{"formula": "α-cristobalite SiO2(101) with 4.9 single silanols per nm²", "case": "band of the C-C stretch of CH3 bonded to C (mixed with the rock of CH3 bonded to C; the higher in wavenumber of 2 such; 2 modes per cell) at the reacting site after the step O-H* + Hf(OEt)4 → O-Hf(OEt)3* + EtOH, 1.6 nm² cell", "xc": "r2SCAN+rVV10", "remark": "such values missed their lab check in r2SCAN+rVV10; the product may have lower forms", "harmonic wavenumber (intensity-weighted mean) [cm-1]": 1089}